Computed values

LaHf5 [P-62m] by r2SCAN -> formation energy 0.2 eV per atom
triclinic Cu1 Ge2 K4 O7 [P-1] by r²SCAN shifted to the HSE06 gap -> onset of direct absorption at 1 per μm 3.95 eV, theoretical onset above band gap 0.01 eV, onset of direct absorption at 10 per μm 5.40 eV, direct absorption at 589 nm 0.00 per μm, efficiency of an ideal solar cell 0.5 μm thick by direct absorption 0.0 %
orthorhombic Fe4 Ge6 Sc1 [Fmm2] by r2SCAN -> electrons per atom (filled shells, Sc 3d) 1.8, band centre from the Fermi level (filled shells, Sc 3d) -2.32 eV, electrons per atom (filled shells, Fe 3d) 7.0, band centre from the Fermi level (filled shells, Fe 3d) -1.99 eV, electrons per atom (filled shells, Ge 4s) 1.5, band centre from the Fermi level (filled shells, Ge 4s) -8.80 eV
tetragonal Cu4 Mn1 Sc1 Zn2 [P4/mmm] by r2SCAN -> nearest neighbours (Cu–Zn) 2.55 Å, nearest neighbours (Mn–Cu) 2.55 Å, nearest neighbours (Sc–Cu) 2.66 Å
orthorhombic Bi2 In2 K3 [Immm] by r²SCAN+rVV10 -> formation energy -0.4 eV per atom
orthorhombic Ag2 Al5 Ca1 [Immm] by r2SCAN -> nearest neighbours (Ag–Al) 2.56 Å, nearest neighbours (Ca–Ag) 3.17 Å
trigonal Br6 Na1 Np1 Rb1 [P-31c] by r²SCAN+rVV10 -> hole mass (in the ab plane) 46 m_e, hole mass (along c) 7.6 m_e
tetragonal Ga2 Sb1 Ti5 [I4/mcm] by r2SCAN -> electrons per atom (filled shells, Sb 5s) 1.5, band centre from the Fermi level (filled shells, Sb 5s) -10.54 eV, electrons per atom (filled shells, Sb 5p) 3.8, band centre from the Fermi level (filled shells, Sb 5p) -3.86 eV